First-principles data

## HfO2 (Pca21), Sc on Hf's site next to Zr on Hf's site, charge 0, spin 1/2, about C1 symmetry, nucleus: O with 1 Sc at 2.16 Å and 2 Hf at 2.24 to 2.25 Å, with the most spin
HSE results
remark: the electron may be partly the host's own
atomic p spin population ρp (PAW sphere): 0.664 electrons

## sapphire (Al₂O₃), interstitial Ag atom, charge 0, spin 1/2, about C3 symmetry, nucleus: O with 3 Al at 1.80 to 1.90 Å and 1 Ag at 2.22 Å, 2.46 Å from the atom with the most spin, mean of 3 alike
HSE results
remark: this charge is never the stable one
atomic p spin population ρp (PAW sphere): 0.074 electrons